First-principles data

HfPdTe4 [P2/m] by PBE → density of states within about 0.2 eV of the Fermi level 0.494 states/eV per atom
ordered Hf0.75Ti0.25N [R-3m, No. 166], +0.8% equibiaxial strain in (10-10) by PBEsol → density of states within about 0.2 eV of the Fermi level 0.313 states/eV per atom, energy relative to the unstrained cell 2.419 meV/atom, mean in-plane stress, positive in tension 4.342 GPa